- CsLuTe2 (P63/mmc): PBEsol me* 0.40 m_e
- Li4Zn2SiGeS8 (C2): r2SCAN me* 0.95 m_e
- orthorhombic cesium dihydrogen arsenate: PBEsol me* 0.53 m_e
- InSnI3 (C2/m): PBEsol me* 0.31 m_e
- epsilon-indium monoselenide, 2D sheet, 1L nanosheet: r2SCAN+D3(BJ) me* 0.20 m_e
- In2Al3GaTe5Se (Cm): MS-B86bl me* 0.29 m_e
- B4P2AsSb (Cm): BEEF-vdW (remark: doubtful) me* 0.31 m_e
- Na4In3RhSe8 (R-3m): MGGAC me* 0.48 m_e
- Pb6TeSe3Br4 (P1): optPBE-vdW me* 0.29 m_e
- CuAl2PSe2 (F222): rSCAN (remark: doubtful: the result may have an error that comes from the set-up or the analysis) me* 0.39 m_e
- K2CuAgHf2S6 (Amm2): PBEsol (remark: doubtful) me* 0.63 m_e
- Li2TlICl2 (I-42m): HISS me* 0.55 m_e
- Ba4SiGe3N8 (P-4): TASK me* 0.97 m_e
- NaTl2AlF6 (Fm-3m): r2SCAN me* 0.47 m_e
- Sc2InAlN4 (P4/mmm): r2SCAN me* 0.35 m_e
- Zn2InAsN4 (Pmn21): PBEsol me* 0.13 m_e
- PbGe2Si5 (Fmm2): TASK me* 0.23 m_e
- Cd5PbS6 (C2/m): PBEsol me* 0.24 m_e
- BiGaO3 (Pnma): PBEsol+D3(BJ) me* 0.63 m_e
- Li3AlGa2S6 (Cm): PBEsol (remark: doubtful) me* 0.38 m_e
- Cs2LiSb (Cmcm): PBEsol me* 0.19 m_e
- molybdenum ditelluride (P-6m2), 2D sheet, 1L nanosheet: r2SCAN+rVV10 me* 0.52 m_e
- Ca3MgF8 (Pm-3m): rSCAN me* 0.60 m_e
- In3SbS6 (P21/m): r2SCAN me* 0.48 m_e
- W2S2SeTe (Cm): MS-B86bl (remark: doubtful) me* 0.50 m_e
- W3Mo2S5Se5 (Cm), 2D sheet, 2-layer slab: rVV10 me* 0.49 m_e
- KRbAsOF5 (Imm2): LDA me* 0.91 m_e
- Na5HCl4 (C2/m): r2SCAN me* 0.68 m_e
- HfTeSe4 (P2/m), 2D sheet, 1L nanosheet: LAK (remark: doubtful) me* 0.17 m_e
- SnZnSSe (P3m1): rVV10 me* 0.13 m_e
- InMnF3 (C2/m): r2SCAN (remark: not the ground state) me* 0.60 m_e
- CsNa2H2F (Immm): r2SCAN+rVV10 me* 0.51 m_e